First-principles data

At the HSE06 ΔSCF on r²SCAN geometries level, O_P-Mg_Ga in GaP (charge -2, atom: Mg with 1 O at 1.98 Å, 3 P at 2.58 to 2.63 Å and 1 Ga at 2.88 Å, part of the defect) (remark: such values missed their lab check, which had only other elements; one k-point can split like atoms by about 0.3 eV; the frozen core may make Mg's shifts 10 to 20% too large) shows a core-level Mg 2p binding-energy shift (relative to Mg on Ga's site at charge -1) of 0.23 eV.

At the PBEsol ΔSCF on r²SCAN geometries level, B on C's site next to Mg on Si's site in 4H-SiC (P63mc) (4H polytype, charge -1, on the C site with 4 Si at 1.89 Å and the Si site with 4 C at 1.89 to 1.90 Å, atom: Mg with 3 C at 2.05 to 2.06 Å and 1 B at 2.31 Å, part of the defect) (remark: such values missed their lab check, which had only other elements; the frozen core may make Mg's shifts 10 to 20% too large) shows a core-level Mg 2p binding-energy shift (relative to Mg on Si's site at charge -2) of 1.07 eV.

At the r²SCAN ΔSCF level, Mg on Cu's site next to a vacancy of O in Cu2O (Pn-3m) (charge -1, atom: Mg with 4 O at 1.90 to 2.06 Å, part of the defect) (remark: such values missed their lab check, which had only other elements; the frozen core may make Mg's shifts 10 to 20% too large) shows a core-level Mg 2p binding-energy shift (relative to Mg on Cu's site at charge +1) of -1.90 eV, an initial-state part of the Mg 2p shift (relative to Mg on Cu's site at charge +1) of -1.84 eV and a final-state (screening) part of the Mg 2p shift (relative to Mg on Cu's site at charge +1) of -0.06 eV.

At the PBEsol ΔSCF on r²SCAN geometries level, V_O-B_Mg in MgO (charge +1, atom: Mg with 5 O at 2.01 to 2.15 Å and 1 B at 2.37 Å, 2.2 Å from the defect) (remark: such values missed their lab check, which had only other elements; the frozen core may make Mg's shifts 10 to 20% too large) shows a core-level Mg 2p binding-energy shift (relative to the perfect crystal) of 0.50 eV.